crystal & symmetry & functional & remark & result \\
\hline
Pb3SnS4 & C2/m, No. 12 & PBEsol & doubtful: the gap is so narrow that the bands may be crossed or inverted & computed bandgap energy 0.0 eV \\
AlPSiS & P3m1, No. 156 & HSE06+D3(BJ) & - & computed direct band gap 2.691 eV; hole effective mass (harmonic mean over directions) 0.445 m₀ \\